Computed values

monoclinic Ba2LaCr3O9 (C2, No. 5)
functional: PBE+U
magnetization M: 0.47 μB per atom

tetragonal PrAlSn (I4_1md, No. 109)
functional: GGA-PBE
magnetization M: 0.82 μB per atom

L21 MnNi2Si
functional: rSCAN
magnetization M: 1.05 μB per atom

Co2NF (R3m)
functional: PBE+U
magnetization M: 0.76 μB per atom

orthorhombic CoNi2Cu3 (Pmmm, No. 47), -1% uniaxial strain parallel to [010]
functional: GGA-PBE
magnetization M: 0.45 μB per atom

orthorhombic CoPd3Ni2 (Amm2, No. 38), ε_biax = +2% in the (001) plane
functional: GGA-PBEsol
magnetization M: 0.73 μB per atom

LiNbO3-type TiFeO3
functional: rVV10+U
magnetization M: 0.00 μB per atom

cubic double perovskite Sr2NiWO6
functional: rSCAN
magnetization M: 0.19 μB per atom

FeI2, 2D sheet, strained +1% along both in-plane axes
functional: HSE06 hybrid DFT
remark: not the ground state
magnetization M: 1.33 μB per atom

orthorhombic PbRuSe4 (Cmmm, No. 65)
functional: r2SCAN meta-GGA
magnetization M: 0.00 μB per atom

BeMnSeS (Pmm2)
functional: GGA-PBEsol
remark: not the ground state
magnetization M: 1.25 μB per atom

hexagonal RbVF3 (P6_3/mmc, No. 194)
functional: GGA-PBEsol
remark: doubtful: it relaxed to a cell whose proportions differ from the given one's by over 8%
magnetization M: 0.48 μB per atom